{"compound": "Li15Si4", "space_group": "I-43d", "system": "neutral Si interstitial, 38-atom cell, Li-rich", "method": "PET-OMat-S (machine-learned potential)", "formation enthalpy [eV]": 1.4}
{"compound": "K2BrI", "space_group": "P4/mmm", "system": "point defect Te_I, 1 in 8", "method": "revPBE+D3(BJ)", "calculated largest gap near EF [eV]": 2.606, "calculated ε(lowest unoccupied) − ε(highest occupied) [eV]": 0.000}